First-principles data

RuPuAgO6 (C2/c) by DFT (r2SCAN) => net magnetic moment μ 0.0 μB/atom
In4Pt13Sc6 (Im-3m) by DFT (r2SCAN) => ⟨V_Bader⟩(Sc) 11.5 Å³, ⟨V_Bader⟩(Pt) 21.6 Å³, ⟨V_Bader⟩(In) 18.2 Å³